DFT results

Pt12Pd2Au [C2/m] / GGA-PBE / enthalpy of mixing ΔH_mix from the R3̄m end members Pt₄Pd and Pt₄Au -5.412 meV atom⁻¹